Simulation summary

calcium silver zinc silicide CaAgZnSi2 [I-4m2, #119] by mBEEF -> density of states within about 0.2 eV of the Fermi level 0.190 states/eV per atom